## RbBa2CrCl8 in P-1
r2SCAN+U+rVV10 results
net magnetic moment: 0.0 μB/atom

## MgPd3 in P63/mmc
r2SCAN meta-GGA results
mean Bader basin volume (Mg): 5.4 Å³
mean Bader basin volume (Pd): 18.6 Å³